First-principles data

HfRh6SiP3 in P-6, C substituting for P, 16.7% C
functional: DFT-PBEsol
density of states within about 0.4 eV of the Fermi level: 0.452 states/eV per atom

Al8Pd7Ni in R3
functional: DFT-PBEsol
density of states within about 0.4 eV of the Fermi level: 0.298 states/eV per atom
energy of mixing from PdAl and NiAl in the P213 structure: 10.21 meV/atom

Al3In4P3As4 in Cm, lead replacing indium (site 3 of 4), 1 in 12
functional: hybrid DFT (HSE06)
computed widest gap near the Fermi level: 0.369 eV
computed gap between filled and empty levels: 0.000 eV

MoNb3N4 in P-6m2, neutral niobium vacancy (site 1 of 2), 32-atom cell
functional: hybrid DFT (HSE06)
density of states within about 0.4 eV of the Fermi level: 0.362 states/eV per atom

Y3Ge2 in P4/mbm
functional: DFT-PBEsol
lowest optical phonon at the zone centre (negative if imaginary): 92.53 cm⁻¹

PdBaGeSi2 in I4mm, (100) facet, 8.8 Å film
functional: DFT-PBEsol
computed band gap: 0.0 eV

Zr6CN4O in C2
functional: HISS
volume: 12 Å³/atom

MoW3Ge4Si4 in P4mm, neutral germanium vacancy (next to 1 Mo, 5 Si and 4 W), 48-atom cell
functional: r2SCAN+SOC
density of states within about 0.4 eV of the Fermi level: 0.253 states/eV per atom

Zn4Al in C2/m
functional: DFT (r2SCAN)
elastic Debye temperature: 207.6 K

ZnAu8Hf2 in Immm, (001) facet, 6.3 Å film
functional: DFT (r2SCAN)
work function: 4.4 eV

zinc-blende GaP in F-43m, sodium replacing gallium, 6.25% Na
functional: TASK
remark: doubtful: the moment doesn't fit the electron count, so bands are partly filled on this k-mesh
net spin moment of the cell: 0.889 μB
largest spin moment on one atom: 0.083 μB

Mn2ZrLiSe6 in P-3m1, neutral zirconium-on-selenium antisite defect (next to 3 Li and 3 Mn), 30-atom cell
functional: PBEsol+DMFT
largest lasting moment of a d shell in the paramagnet: 3.743 μB
largest instantaneous moment of a d shell: 3.876 μB

MnPd10 in C2/m
functional: hybrid DFT (HSE06)
magnetic moment: 0.7 μB/atom

Y5SbBi4 in I4/m, (110) facet, 13.9 Å film
functional: OFR2
density of states within about 0.2 eV of the Fermi level: 0.099 states/eV per atom

CrCuO4 in C2/c
functional: DFT (r2SCAN)
density of states within about 0.4 eV of the Fermi level: 0.264 states/eV per atom

Tl3Sr in Pm-3m, (111) facet, 16.9 Å film
functional: hybrid DFT (HSE06)
computed band gap: 0.0 eV

OsCuSr2O6 in I4/m, (100) facet, 5.3 Å film
functional: DFT (LDA)
density of states within about 0.2 eV of the Fermi level: 0.461 states/eV per atom
largest spin moment on one atom: 0.000 μB

ScCa2O3 in Immm
functional: MACE-MPA-0 (machine-learned potential)
bulk modulus: 104 GPa

Cu2SrSe2 in P-3m1, (11-20) facet, 10.3 Å film
functional: HISS
electron affinity: 2.4 eV

Ta2Nb3V2N7 in P3m1, P substituting for N (site 1 of 7), 14.3% P
functional: DFT (r2SCAN)
lattice constant a: 2.938 Å
lattice constant c: 20.37 Å
mean distance from the doped site to its 6 nearest neighbours: 2.476 Å
change in volume per atom: 6.144 %

GaCu2AgSc4 in R-3m
functional: hybrid DFT (HSE06)
remark: doubtful: it includes the strain energy of another functional's geometry
formation energy: -0.4 eV/atom

Bi2PdCa6, slab cut parallel to the (10-10) plane, about 7 Å thick (on the ordered crystal's own axes), with Mg for the outermost Ca
functional: DFT (r2SCAN)
density of states within about 0.2 eV of the Fermi level: 0.597 states/eV per atom

La2GeMoO8 in I-4, neutral oxygen vacancy (next to 1 Ge), 24-atom cell
functional: DFT (r2SCAN)
mean outward shift of the defect site's first shell of neighbours: -0.108 Å
largest shift of a host atom: 0.396 Å

Ni2Y3Si2 in Immm, (100) facet, 10.0 Å film
functional: vdW-DF3-opt2
remark: doubtful: it includes the strain energy of another functional's geometry
surface energy: 1.7 J/m2